First-principles data

transition-state theory on optB88-vdW//r2SCAN+rVV10 (no better than guessing on published processes) run on clean C54-TiSi2(001) relative to a-HfO2 with a surface coverage of 6.7 OH nm⁻², initial uptake of MoO2Cl2 after the inhibitor pyridine (100 Pa; a full layer wherever it stays), precursor at 10 Pa (remark: r2SCAN+rVV10 missed its lab check on sticking probabilities; first steps on ideal surfaces, not a film's selectivity; one patch of a glass that a learned potential made; the slab has a lower form; this approach missed its lab check on selectivity; uptake on TiSi2(001) is rough) finished: log10 of the uptake rate on TiSi2(001) over that on HfO2 (250 °C) = -0.3